DFT results

bare Ru(0001), reaction Ru(acac)3 → Ru(acac)2* + acac* (Ru(acac)3 = tris(acetylacetonato)ruthenium) at a full inhibitor layer of acetic acid (bound by AcOH → C2H3O2* + ½ H2; 7.6 per nm²), 1.57 nm² cell / r2SCAN+rVV10 (remark: not checked against measurements; a surface atom is drawn up, over an unknown barrier; from a constrained structure, not a true saddle) / transition-state energy (relative to the separated reactants): 5.37 eV / activation barrier (from the adsorbed state): 5.99 eV / shift of the transition-state energy by the inhibitor (inhibited less uninhibited surface, each at its best site): 9.37 eV
amorphous HfO2 film surface with an areal OH density of 6.7/nm², reaction [C4H9S]* + ZnEt2 → Et* + [C4H9S]ZnEt (ZnEt2 = diethylzinc) at a full inhibitor layer of butanethiol (bound by BuSH + OH* → C4H9S* + H2O; 3.3 per nm²), 1.19 nm² cell / rev-vdW-DF2//r2SCAN+rVV10 (remark: not checked against measurements; from a constrained structure, not a true saddle; one patch of a glass that a learned potential made; the constraint may raise the top) / transition-state energy (relative to the separated reactants): 0.32 eV / activation barrier (from the adsorbed state): 0.76 eV
clean W(110), reaction WCl5 → WCl4* + Cl* at a full inhibitor layer of butanethiol (bound by BuSH → C4H9S* + ½ H2; 6.1 per nm²), 1.48 nm² cell / optB88-vdW//r2SCAN+rVV10 (remark: not checked against measurements; the inhibitors move aside, over an unknown barrier; the top may be a constrained point on the way into the layer) / transition-state energy (relative to the separated reactants): 2.40 eV
O-covered TiN(111) (1 ML O in the sites the next N layer would occupy), 1/3 of the O carrying H, reaction O-H* + Ru(cymene)(chd) → O-Ru(chd)(cymene·H)* (Ru(cymene)(chd) = (1,3-cyclohexadiene)(p-cymene)ruthenium), 0.93 nm² cell / RPBE//r2SCAN+rVV10 (remark: r2SCAN+rVV10 missed its lab check on barriers; from a constrained structure, not a true saddle) / transition-state energy (relative to the separated reactants): 2.31 eV
clean Cu(111), reaction Ru(acac)2(CO)2 → C12H13O6Ru* + H* (by C-H scission; Ru(acac)2(CO)2 = bis(acetylacetonato)dicarbonylruthenium), 1.48 nm² cell / optB88-vdW//r2SCAN+rVV10 (remark: r2SCAN+rVV10 missed its lab check on barriers) / transition-state energy (relative to the separated reactants): 0.34 eV
θ-TaN(0001) slab with a complete layer of NH sitting where the next N atoms would be, reaction N-H* + MoF6 → N-MoF5* + HF, 0.89 nm² cell / RPBE//r2SCAN+rVV10 (remark: r2SCAN+rVV10 missed its lab check on barriers; its electronic state is in doubt) / transition-state energy (relative to the separated reactants): 1.64 eV
clean Mo(110), reaction C8H20NSi* + H2 → SiMe2(nBu)(NMe2) + H* at a full inhibitor layer of butyl(dimethylamino)dimethylsilane (bound by SiMe2(nBu)(NMe2) → SiC8H20N* + ½ H2; 2.0 per nm²), 1.54 nm² cell / r2SCAN+rVV10 (remark: this method missed its lab check on layers' densities and losses; a barrierless path may exist; a higher saddle may lie on the way) / transition-state energy (relative to the separated reactants): -0.07 eV / largest barrier from a minimum on the path itself: 1.42 eV
amorphous Al2O3 with 7.2 OH per nm², reaction [C2H3O2]* + MoO2(acac)2 → acac* + [C2H3O2]MoO2(acac)* (MoO2(acac)2 = bis(acetylacetonato)dioxomolybdenum) at a full inhibitor layer of acetic acid (bound by AcOH + OH* → C2H3O2* + H2O; 5.4 per nm²), less one molecule per cell,, 1.11 nm² cell / ωB97M-V//r2SCAN+rVV10 (remark: not checked against measurements; from a constrained structure, not a true saddle; one patch of a glass that a learned potential made; the reference layer relaxed to a lower form; the slab has a lower form) / transition-state energy (relative to the separated reactants): 1.09 eV / activation barrier (from the adsorbed state): 2.45 eV
a-Ta2O5 (4.7 OH/nm²) bearing O-Mo(PhEt)(PhEt·H)* formed by O-H* + Mo(PhEt)2 → O-Mo(PhEt)(PhEt·H)*, reaction Mo(PhEt)(PhEt·H)* + H2 → MoH(PhEt)(PhEt·H)* + H* (with that H on an atom that held the fragment), 1.27 nm² cell / HSE06-D3(BJ)//r2SCAN+rVV10 (remark: not checked against measurements; a higher saddle may lie on the way; a lower path may exist; one patch of a glass that a learned potential made; the precursor's own reaction is doubtful; the reference surface isn't in its lowest form; the slab has a lower form; the surface rearranged as it relaxed) / transition-state energy (relative to the separated reactants): 1.09 eV
wz-CoO(0001) with 5.7 bridging OH nm⁻², as a model of the native oxide on cobalt, reaction Ru(tmm)(CO)3 → Ru(tmm)(CO)2* + CO (Ru(tmm)(CO)3 = tricarbonyl(trimethylenemethane)ruthenium) at a full inhibitor layer of butanethiol (bound by BuSH + OH* → C4H9S* + H2O; 5.7 per nm²), less one molecule per cell,, 1.40 nm² cell / HSE06-D3(BJ)//r2SCAN+rVV10 (remark: not checked against measurements; a higher saddle may lie on the way) / transition-state energy (relative to the separated reactants): 2.92 eV / activation barrier (from the adsorbed state): 3.38 eV / shift of the transition-state energy by the inhibitor (inhibited less uninhibited surface, each at its best site): 1.73 eV
a-MoO3 surface (4.1 OH nm⁻²) representing the native oxide of molybdenum, reaction O-H* + Ru(EtCp)2 → O-Ru(EtCp)* + EtCpH (Ru(EtCp)2 = bis(ethylcyclopentadienyl)ruthenium) at a full inhibitor layer of 3-hexyne (bound by hexyne + H* → C6H11*; 2.7 per nm²), less one molecule per cell,, 1.46 nm² cell / HSE06-D3(BJ)//r2SCAN+rVV10 (remark: not checked against measurements; an unconfirmed saddle; one patch of a glass that a learned potential made) / transition-state energy (relative to the separated reactants): 1.86 eV / activation barrier (from the adsorbed state): 2.70 eV / shift of the transition-state energy by the inhibitor (inhibited less uninhibited surface, each at its best site): 2.00 eV
clean Pt(111), reaction Ru(EtCp)(NC4H4) → C11H12NRu* + H* (by C-H scission; Ru(EtCp)(NC4H4) = (ethylcyclopentadienyl)(pyrrolyl)ruthenium), 1.07 nm² cell / RPBE//r2SCAN+rVV10 (remark: r2SCAN+rVV10 missed its lab check on barriers; its electronic state is in doubt) / transition-state energy (relative to the separated reactants): 0.94 eV / largest barrier from a minimum on the path itself: 0.97 eV
Si0.5Ge0.5(100):OH,H with OH on Si and H on Ge in each dimer, alternating sides along the row, reaction O-[C3H9Si]* + HfCl4 → O-HfCl3* + [C3H9Si]Cl at a full inhibitor layer of (dimethylamino)trimethylsilane (bound by SiMe3(NMe2) + H* → SiC3H9* + C2H7N; 3.3 per nm²), less one molecule per cell,, 1.22 nm² cell / HSE06-D3(BJ)//r2SCAN+rVV10 (remark: not checked against measurements; one random arrangement of the alloy) / transition-state energy (relative to the separated reactants): 1.01 eV / activation barrier (from the adsorbed state): 2.28 eV / reaction energy (from the separated reactants to the adsorbed products): 0.04 eV / reaction energy (from the separated reactants to the separated products): -0.12 eV
clean Ir(111), reaction Ru(EtCp)2 → Ru(EtCp)* + EtCp* (Ru(EtCp)2 = bis(ethylcyclopentadienyl)ruthenium) at a full inhibitor layer of (dimethylamino)trimethylsilane (bound by SiMe3(NMe2) → SiC5H14N* + ½ H2; 1.9 per nm²), less one molecule per cell,, 1.59 nm² cell / rev-vdW-DF2//r2SCAN+rVV10 (remark: not checked against measurements; from a constrained structure, not a true saddle) / transition-state energy (relative to the separated reactants): -0.73 eV / activation barrier (from the adsorbed state): 0.39 eV / shift of the transition-state energy by the inhibitor (inhibited less uninhibited surface, each at its best site): 1.18 eV
clean Rh(111), reaction MoO2Cl2 → MoO2Cl* + Cl* at a full inhibitor layer of (dimethylamino)trimethylsilane (bound by SiMe3(NMe2) → SiC5H14N* + ½ H2; 2.0 per nm²), 0.99 nm² cell / rev-vdW-DF2//r2SCAN+rVV10 (remark: not checked against measurements; its electronic state is in doubt; r2SCAN+rVV10's magnetism here may be an artefact) / transition-state energy (relative to the separated reactants): -0.59 eV / activation barrier (from the adsorbed state): 1.07 eV / reaction energy (from the separated reactants to the adsorbed products): -2.27 eV
CoSi2(111) (bare, Si-Co-Si termination), reaction HfCl4 → HfCl3* + Cl* at a full inhibitor layer of (dimethylamino)trimethylsilane (bound by SiMe3(NMe2) → SiC5H14N* + H*; 2.7 per nm²), 1.10 nm² cell / rev-vdW-DF2//r2SCAN+rVV10 (remark: not checked against measurements; a surface atom is drawn up, over an unknown barrier; the top may be a constrained point on the way into the layer) / transition-state energy (relative to the separated reactants): 1.41 eV / shift of the transition-state energy by the inhibitor (inhibited less uninhibited surface, each at its best site): 2.21 eV